When BaAu2Sn2 intermetallic in P4/nmm, tetragonal (r2SCAN-relaxed structure) is calculated with r2SCAN + Boltzmann transport with a constant relaxation time (remark: this method missed its lab check on Hall coefficients for a constant mean free path; so anisotropic that a polycrystal's value can lie far from the mean), the ordinary low-field Hall coefficient RH for B ∥ a at 295 K (negative for electrons) is 5.73 ×10⁻¹⁰ m³/C, the 295 K low-field ordinary Hall coefficient (B along c, electrons negative, holes positive) is -1.97 ×10⁻¹⁰ m³/C and the ordinary RH at 295 K (low-field limit, directional average, negative if electron-like) is 3.16 ×10⁻¹⁰ m³/C.

We ran LAK + Boltzmann transport with a constant mean free path on LaCuAl3 intermetallic in I4mm, tetragonal (r2SCAN-relaxed structure) (remark: the same calculation in r2SCAN missed its lab check) and found that its ordinary low-field Hall coefficient RH for B ∥ a at 295 K (negative for electrons) is 4.22 ×10⁻¹⁰ m³/C, its 295 K low-field ordinary Hall coefficient (B along c, electrons negative, holes positive) is 4.22 ×10⁻¹⁰ m³/C and its ordinary RH at 295 K (low-field limit, directional average, negative if electron-like) is 4.22 ×10⁻¹⁰ m³/C.